With r²SCAN, we obtain for Sc$_6$PtS$_2$ in P$\bar{6}$2m a density of states within about 0.2 eV of the Fermi energy of 1.040 states/eV per atom.

Calculations on Pt$_3$AuZn$_4$ in P4/mmm (+0.5% uniaxial strain parallel to [100]) with GGA-PBEsol yield a density of states within about 0.2 eV of the Fermi energy of 0.244 states/eV per atom, a strain energy of 0.120 meV/atom and a stress along the uniaxial loading direction (positive for tension) of 0.684 GPa.

With r²SCAN, we obtain for rock-salt tin monocarbide a density of states within about 0.2 eV of the Fermi energy of 0.395 states/eV per atom, a ⟨v$_F$⟩ of 6.589 10⁵ m/s and a total-energy difference E − E_R3m of 527.2 meV/atom.

With GGA-PBEsol, we obtain for TiTaCr2N4 in Pmm2 (at 4.5 GPa) a density of states within about 0.2 eV of the Fermi energy of 0.349 states/eV per atom, a spin polarization near the Fermi level of -41.58 % and a largest atomic spin magnetic moment of 1.944 μB.

With WC, we obtain for TiCd$_3$ in Pmmn a density of states within about 0.2 eV of the Fermi energy of 0.940 states/eV per atom.

With r²SCAN, we obtain for ZrTiVSe$_6$ in Cm a density of states within about 0.2 eV of the Fermi energy of 0.392 states/eV per atom, a spin polarization near the Fermi level of 65.61 % and a largest atomic spin magnetic moment of 1.423 μB.

With r²SCAN, we obtain for ScRhNiSn in F$\bar{4}$3m a density of states within about 0.2 eV of the Fermi energy of 0.665 states/eV per atom and a ⟨v$_F$⟩ of 4.482 10⁵ m/s.

With PBEsol+SOC, we obtain for CrCu2ZnN in P4/mmm (-3% biaxial strain in the (001) plane) a density of states within about 0.2 eV of the Fermi energy of 0.503 states/eV per atom, a largest atomic spin magnetic moment of 1.270 μB and a largest orbital moment magnitude on any atom of 0.008 μB.

Calculations on RuAgPtNiAl$_4$ in Pmmm with HSE yield a density of states within about 0.2 eV of the Fermi energy of 0.208 states/eV per atom.

With HSE, we obtain for NbCo3NiAg in R3m (at 4 GPa) a density of states within about 0.2 eV of the Fermi energy of 0.433 states/eV per atom, a spin polarization near the Fermi level of -32.83 % and a largest atomic spin magnetic moment of 2.037 μB.

Calculations on YNi$_4$GaAl$_2$ in R$\bar{3}$m with HSE yield a density of states within about 0.2 eV of the Fermi energy of 0.291 states/eV per atom, a Hill-averaged shear modulus G$_H$ of 64.56 GPa, a Hill-averaged Young's modulus of 165.0 GPa, a C11 of 236.8 GPa, a C12 of 96.57 GPa and a C13 of 75.66 GPa.

Calculations on Y$_2$Fe$_2$In in Cmmm ((010) in-plane biaxial strain of +1.6%) with GGA-PBEsol yield a density of states within about 0.2 eV of the Fermi energy of 0.929 states/eV per atom, a strain energy of 4.595 meV/atom and an average of the two in-plane principal stresses (tension taken as positive) of 2.300 GPa.